Calculated properties

1. Hf2CuNi3Al2 [P-4m2]: HISS+SOC density of electronic states g(E) within roughly 0.2 eV on either side of the Fermi level 0.406 states/eV per atom
2. TaMo6 [R-3m], -1% biaxial strain in the (0001) plane: r2SCAN+SOC density of electronic states g(E) within roughly 0.2 eV on either side of the Fermi level 0.461 states/eV per atom, E_strain 4.024 meV atom⁻¹, average in-plane stress (tensile positive) -4.085 GPa